Calculated properties

RPBE run on F diffusion along the Σ9 (114)[1-10] symmetric tilt grain boundary in fcc Ir (remark: the same calculation in r2SCAN missed its lab check) finished: ΔE_sub of F relative to the most stable F state there = 0.00 eV, relative energy of the substitutional F–vacancy pair on Ir sites, referenced to the most stable F state there = 0.46 eV, energy of F in the interstitial position above its ground-state configuration there = 0.72 eV